HSE06 gives N at the O position next to Si at the La position in hexagonal La2O3 (global-minimum configuration found for each charge state) (remark: not checked against measurements) a P_min (q = +2, E_F at VBM), lowest principal value of the elastic dipole tensor P_ij (P > 0 for expansion) of -12.4 eV, an intermediate principal component of the defect elastic dipole in charge state +2, Fermi energy at the valence-band maximum, positive for a defect that expands the host of -3.9 eV and a largest eigenvalue of the defect force-dipole tensor at charge +2, with the Fermi level at the valence band edge (positive when the defect expands the lattice) of 3.6 eV. HSE06 gives a vacancy of Si next to interstitial H in 4H-SiC (space group P63mc) (in its lowest form at each charge) (remark: not checked against measurements) a P_min (q = -2, E_F at VBM), lowest principal value of the elastic dipole tensor P_ij (P > 0 for expansion) of 0.8 eV, an intermediate principal component of the defect elastic dipole in charge state -2, Fermi energy at the valence-band maximum, positive for a defect that expands the host of 3.9 eV and a largest eigenvalue of the defect force-dipole tensor at charge -2, with the Fermi level at the valence band edge (positive when the defect expands the lattice) of 12.6 eV. DD-r2SCAN predicts that Ir on Ga's site in zinc-blende GaP (space group F-43m) (in its lowest form at each charge) (remark: the spin is unsure; not checked against measurements) has a lowest eigenvalue of the elastic dipole tensor in charge state 0 (positive for lattice expansion) of -7.4 eV, an intermediate principal elastic dipole component, charge 0 (sign convention: positive = expansive) of -7.2 eV and a largest eigenvalue of the defect force-dipole tensor at charge 0 (positive when the defect expands the lattice) of 6.2 eV. r2SCAN predicts that Fe at the Hf position in hafnon (HfSiO4) (global-minimum configuration found for each charge state) (remark: the spin is unsure; the supercell may bias an open shell's anisotropy; not checked against measurements) has a lowest eigenvalue of the elastic dipole tensor in charge state 0 (positive for lattice expansion) of -4.8 eV, an intermediate principal elastic dipole component, charge 0 (sign convention: positive = expansive) of -4.8 eV and a largest eigenvalue of the defect force-dipole tensor at charge 0 (positive when the defect expands the lattice) of -1.1 eV. HSEsol predicts that Y at the Zr position next to Y at the Zr position in ZrSiO4 (space group I41/amd) (global-minimum configuration found for each charge state) (remark: the spin is unsure; the supercell may bias an open shell's anisotropy; not checked against measurements) has a lowest eigenvalue of the elastic dipole tensor in charge state 0 (positive for lattice expansion) of 20.9 eV, an intermediate principal elastic dipole component, charge 0 (sign convention: positive = expansive) of 24.3 eV and a largest eigenvalue of the defect force-dipole tensor at charge 0 (positive when the defect expands the lattice) of 29.3 eV. DD-r2SCAN gives La at the Hf position next to Mg at the Hf position in HfO2 (space group Pca21) (global-minimum configuration found for each charge state) (remark: not checked against measurements) a P_min (q = -1, E_F at VBM), lowest principal value of the elastic dipole tensor P_ij (P > 0 for expansion) of 9.8 eV, an intermediate principal component of the defect elastic dipole in charge state -1, Fermi energy at the valence-band maximum, positive for a defect that expands the host of 18.6 eV and a largest eigenvalue of the defect force-dipole tensor at charge -1, with the Fermi level at the valence band edge (positive when the defect expands the lattice) of 22.6 eV. r2SCAN gives Li at the Zn position next to a Zn vacancy defect in zinc blende ZnS (minimum-energy geometry along the jump path) (remark: the pair may not be bound; not checked against measurements) a P_min (q = -3, E_F at VBM), lowest principal value of the elastic dipole tensor P_ij (P > 0 for expansion) of -3.7 eV, an intermediate principal component of the defect elastic dipole in charge state -3, Fermi energy at the valence-band maximum, positive for a defect that expands the host of -3.3 eV and a largest eigenvalue of the defect force-dipole tensor at charge -3, with the Fermi level at the valence band edge (positive when the defect expands the lattice) of -3.1 eV. HSE06 predicts that Mg at the Al position next to Y at the Al position in alpha-Al2O3 (space group R-3c) (global-minimum configuration found for each charge state) (remark: the supercell may bias an open shell's anisotropy; not checked against measurements) has a lowest eigenvalue of the elastic dipole tensor in charge state 0 (positive for lattice expansion) of 21.4 eV, an intermediate principal elastic dipole component, charge 0 (sign convention: positive = expansive) of 27.7 eV and a largest eigenvalue of the defect force-dipole tensor at charge 0 (positive when the defect expands the lattice) of 33.6 eV.